Calculated properties

compound	symmetry	system	method	remark	result
Si0.5Ge0.5(100)-(2×1), with one H on each dimer atom	-	etch step (*Si)SiH3 → *SiH + SiH2(g) (SiH2 leaving; once the site has reacted with 2 H2), at the Si that starts bonded to H at 1.48, H at 1.48, H at 1.49 and Si at 2.35 Å, whose 1.48 Å bond breaks, whose 2.35 Å bond breaks, 1.22 nm² cell	r2SCAN+rVV10	may include the relief of strain in an etched pit; one random arrangement of the alloy	change in outward dipole moment per cell after the reaction step and removal of any gaseous product, relative to the surface before the step 0.03 e Å
zinc-blende GaSb	F-43m	Si on Sb's site next to a vacancy of Sb, charge +2	DFT-r2SCAN	such values missed their lab check, which had only other elements; one k-point can split like atoms by about 0.3 eV	initial-state chemical shift of the gallium 2p binding energy for one atom 1.8 Å from the centre of the defect, referenced to the perfect lattice 0.62 eV; Ga 2p ΔBE (initial state, defective minus perfect crystal, 2-atom average at 3.3 Å from the defect center) 0.10 eV; Sb 3d ΔBE (initial state, defective minus perfect crystal, 2-atom average at 3.7 Å from the defect center) 0.41 eV; Ga 2p ΔBE (initial state, defective minus perfect crystal, 2-atom average at 3.9 Å from the defect center) 0.96 eV; initial-state chemical shift of the gallium 2p binding energy for one atom 4.4 Å from the centre of the defect, referenced to the perfect lattice 0.04 eV; initial-state chemical shift of the antimony 3d binding energy for one atom 4.8 Å from the centre of the defect, referenced to the perfect lattice 0.23 eV
gas-phase ion-pair formation e⁻ + P(NH2)(OtBu)2 → P(OtBu)2⁺ + NH2⁻ + e⁻	-	-	B2GP-PLYP-D3(BJ)//ωB97X-D3(BJ)	not checked against measurements	thermochemical onset at 0 K 8.60 eV
Ir	Fm-3m	(7 5 -1) free surface, miscut from (110), without reconstruction	LDA on rescaled PBEsol geometries	not checked against measurements	γ_surf 3.6 J/m^2
alpha-quartz SiO2	P3221	Ga on Si's site next to Ga on Si's site, in its lowest form at each charge	DD-r2SCAN	the supercell may bias an open shell's anisotropy; not checked against measurements	algebraically smallest eigenvalue of Pij, the elastic dipole tensor, in the -1 charge state with EF at the valence-band edge (positive if the crystal expands) 1.5 eV; intermediate principal value of the elastic dipole tensor (positive = expansive) for charge state -1, Fermi level at the VBM 3.2 eV; largest principal value of the elastic dipole tensor in charge state -1 with the Fermi level at the VBM (positive for lattice expansion) 8.0 eV
(001) SnF4 surface	-	top Sn atom (originally bonded to 6 F) carrying 3 Me2amd (the surface has 3 F fewer; Me2amd = N,N'-dimethylacetamidinate), cell area 1.65 nm²	r2SCAN+rVV10	a state may be metastable	atomic charge of Sn from Bader analysis 2.35 e; total Bader charge on the ligands -1.03 e; outward atomic displacement of Sn 2.75 Å; minimum Sn-surface bond length 2.18 Å; number of unbroken bonds between the Sn atom and the surface 1
GaAs(110) surface with every topmost Ga capped by one OH and every topmost As by one H	-	C atom (in C2H6Al; bonded to 3 H and Al; one of 2 alike) of the adsorbed product of the step O-H* + AlMe3 → O-AlMe2* + CH4, areal coverage of 0.74 per square nanometer	r2SCAN ΔSCF on r2SCAN+rVV10 geometries	not checked against measurements; the surface is metastable, as it has a lower form; the product may have lower forms	C 1s core-level shift with respect to C bound to 3 H and Al in gaseous TMA -1.94 eV; C 1s core-level shift in the initial-state approximation, referenced to C bonded to 3 H and Al in gaseous Al(CH3)3 -0.65 eV; relaxation part of the C 1s core-level binding-energy shift relative to C with 3 H and Al neighbors in isolated gas-phase trimethylaluminum -1.29 eV
aqueous [Ga(C10H12N2O8)(OH)]²⁻ ion	-	distorted octahedral, singlet, ligand bound by 2 amine N and 3 carboxyl O; ligand, in any protonation state: ethylenediaminetetraacetate	B3LYP-D4/C-PCM with no outer waters	-	bond distance d(O–H) for the H with the most positive atomic charge 0.967 Å; zero-point vibrational energy 660.7 kJ mol⁻¹; coordination number of Ga 6
metathesis reaction SiHCl3 + Ga(CH3)3 → SiHCl2CH3 + Ga(CH3)2Cl in the gas phase	-	-	transition-state theory with Eckart tunneling on ωB97M-V//ωB97X-D3(BJ)	not checked against measurements	log10 of the reaction efficiency k/k_coll at 100 °C in the high-pressure limit -19.2; log10 of the reaction efficiency k/k_coll at 200 °C in the high-pressure limit -16.4; log10 of the reaction efficiency k/k_coll at 300 °C in the high-pressure limit -14.5; log10 of the reaction efficiency k/k_coll at 400 °C in the high-pressure limit -13.2
initially bare anatase TiO2(001), after adsorbing 7.0 HBr per nm²	-	1.28 nm² cell	r2SCAN+rVV10	a rebuilt layer, which a real surface needn't reach; from a provisional projection; the starting surface has a lower form	average ICOHP of the intact O–Ti back bonds before surface modification (lifted surface O bonded to 2 added H) -2.69 eV; avg. intact O-Ti back-bond ICOHP (after modification, lifted surface O bonded to 2 added H) -3.04 eV
Zn/Ge co-substituted wurtzite AlN with cation-site fractions of 12.5% Zn and 12.5% Ge	-	fully relaxed, one Al36Zn6Ge6N48 SQS, uniform switching through the layered hexagonal (P6_3/mmc) structure	DFT-r2SCAN	the same calculation in r2SCAN+rVV10 missed its lab check; real films switch at far lower fields	intrinsic switching field from the maximum slope of the energy path, forward 37.6 MV/cm; ideal coercive field from the steepest point of the switching energy profile, backward 36.7 MV/cm
Mo2C	Pbcn	beryllium diffusing by the vacancy mechanism, Mo-site substitution plus Mo vacancy, a < c < b cell convention, element-rich limits at the elemental phases or spontaneous vacancy onset, ignoring other compounds	optB86b-vdW on r2SCAN geometries	the same calculation in r2SCAN missed its lab check; diffusion in real samples may be far faster	activation energy for diffusion including vacancy formation in the molybdenum-rich limit 4.83 eV; activation energy for diffusion including vacancy formation in the carbon-rich limit 4.55 eV
reactant complex of the gas-phase ligand exchange Rh(EtCp)(cod) + Al(CH3)3 → Rh(CH3)(cod) + Al(EtCp)(CH3)2	-	singlet; cod: 1,5-cyclooctadiene	ωB97X-D3(BJ)	-	rhodium–carbon distance for the bond that the reaction cleaves 2.20 Å; Mayer bond order of the Rh–C bond broken in the reaction 1.69; aluminum–carbon distance for the bond that the reaction cleaves 1.96 Å; Mayer bond order of the Al–C bond broken in the reaction 1.06; Rh–C distance (bond formed in the reaction) 5.14 Å; bond order (Mayer) of the Rh–C bond formed on going from reactants to products 0.00
CH3CH2OH* → CH3CHOH* + H* on Cp-precovered Ru(0001) (1.9 Cp/nm²)	-	A = 1.59 nm²	rev-vdW-DF2	this method missed its lab check on clean surfaces' barriers; any barrier to entering the layer is left out	transition-state energy relative to the gas-phase reactant 0.03 eV
Sb_Zn-doped Zn2SnO4 (P4122) at 12.5% site fraction, 3.1×10²¹ Sb/cm³	-	r2SCAN cell dimensions of the dopant-free crystal, periodic neutral dopants on 4-coordinate sites with O ligands, local point group 2, spin-orbit effects excluded	TASK on r2SCAN geometries	not checked against measurements; the Fermi level is uncertain	EF − E_CBM 1.117 eV
gaseous ZnMe(OiPr)	-	name: isopropoxo(methyl)zinc	G0W0@ωB97X-D3(BJ)//ωB97X-D3(BJ)	not checked against measurements	binding energy of occupied level 14, counted from the highest, with levels of like energy grouped 22.2 eV; binding energy of occupied level 15, counted from the highest, with levels of like energy grouped 24.2 eV; binding energy of occupied level 16, counted from the highest, with levels of like energy grouped 29.5 eV
amorphous Ga-Zn oxide (Ga:Zn = 5:1)	-	O atom (bonded to 3 Ga; 3.60 Å from the defect) at an O vacancy (charge +2; the missing O was bonded to 4 Ga; nearest metals Ga at 2.0 Å, Ga at 2.1 Å, Ga at 2.3 Å, Ga at 2.4 Å and Ga at 3.6 Å)	DFT-r2SCAN	such values missed their lab check; a learned potential made the glass	¹⁷O quadrupolar coupling constant C_Q 4.88 MHz; ηQ 0.29
B1 MgO	-	H_i, M_tot = 0 μ_B at q = +1, M_tot = 1 μ_B at q = 0	r2SCAN + one-dimensional multiphonon theory with HSE06 coupling	one charge is never the lowest (negative U); one vibration describes it poorly; such values missed their lab check badly, and real capture can be far faster	direct non-radiative multiphonon capture cross-section for holes at 300 K, defect initially in charge state 0 7.6e-20 cm²
scission of the Si-N bond of Si(NH2)3-NH2 (a Si3N4 model cluster) by OH⁻ in aqueous solution	-	cluster-continuum, 1 added explicit waters, etchant at 1 M, addition–elimination via an adduct	LC-ωPBE-D3(BJ)/SMD//B3LYP-D4	this method missed its lab check; with so few waters the separated reactants lie too high, so the etchant seems too reactive	Gibbs free energy of the first transition state (Si-O bond formation) relative to the separated reactants at 25 °C 70.2 kJ mol⁻¹; G(first intermediate, adduct) − G(separated reactants) at 25 °C 39.4 kJ mol⁻¹; Gibbs free energy of the second intermediate (adduct) relative to the separated reactants at 25 °C 26.1 kJ mol⁻¹; ΔG(INT3, adduct) vs. separated reactants at 25 °C 25.1 kJ mol⁻¹; Gibbs free energy of TS3 (Si-N bond cleavage) relative to the separated reactants at 25 °C 37.9 kJ mol⁻¹; relative Gibbs energy of the post-reaction complex (25 °C, separated reactants as zero) -26.4 kJ mol⁻¹
Mn substituting for Ru at the Σ5 (210)[001] symmetric tilt grain boundary in CsCl-type RuAl	-	0.84 solute atoms per nm²	PBEsol + Landauer transport	the same calculation in r2SCAN missed its lab check on pure metals' clean boundaries; what a magnetic solute adds depends strongly on the functional; may not be converged	impurity-induced excess boundary resistance (resistance × area) 0.16 fΩ m²; resistance-area product 1.86 fΩ m²; average electron reflection coefficient 71.3 %; G/A (Landauer) 0.3838 ×10¹⁵ S/m²
bare Mo(110) surface	-	band of the rock of CH2 bonded to C and three Mo (one mode per cell) at the reacting site before the step Et* → CH2=CH2* + H* (earlier: Et is adsorbed alone), simulation cell of 1.1 nm²	r2SCAN+rVV10	such values missed their lab check in r2SCAN+rVV10	harmonic frequency ω 646 1/cm; harmonic wavenumber with deuterium substituted for hydrogen 485 1/cm
amorphous Al2O3 with 7.2 F atoms/nm²	-	surface Al atom (bonded to 2 F and 2 O, and to N of the adsorbate; 0.8 Å below the adsorbate-free surface's top heavy atom) beside intact adsorbed SiMe2(NMe2)2, areal coverage of 0.90 per square nanometer	r2SCAN ΔSCF on r2SCAN+rVV10 geometries	its lab check passed, but had no case like this; one small patch, and a learned potential made the glass; the surface is metastable, as it has a lower form; its calibration, in a metal, may not carry over	Al 2p3/2 BE (vs. E_vac of the adsorbate-free surface, one-point calibration to experiment) 81.24 eV
NbB2	P6/mmm	Ni_i	PBEsol on r2SCAN geometries	not checked against measurements; it pushes an atom of B off its site	solution energy of Ni relative to bulk Ni 4.69 eV
Re	P6_3/mmc	free-standing (0001) slab, 1.78 nm thick,, 8 atomic layers thick, [1-100] transport direction, T = 300 K	PBEsol on rescaled r2SCAN geometries	not checked against measurements	width-normalised Sharvin conductance GSh/W 24.2 G₀/nm; Sharvin conductance per unit cross section GSh/A 1.05 ×10¹⁵ S/m²; ballistic conductance per unit area relative to bulk 0.910; conductivity relative to bulk at the same constant relaxation time 0.988